Calculated properties

When the reaction Y-O + HF → Y-F + H-O of one molecule with one Y-O bond in a-Y<sub>2</sub>Si<sub>2</sub>O<sub>7</sub> (at one 2.44 Å bond picked as typical, with the attacked Y bonded to 7 O, and the leaving O to 1 Si and 2 Y at angles of 102° and 136° to the bond, in the product) is calculated with r2SCAN+rVV10 (remark: a learned potential made the glass; other bonds change too; the molecule falls apart with no barrier), the Bader charge on Y at the site of attack is 2.30 e, the net atomic charge of the leaving O from Bader analysis is -1.45 e, the q<sub>Bader</sub>(F of the molecule) is -0.82 e and the Bader charge q(H) of the transferred atom is 0.64 e.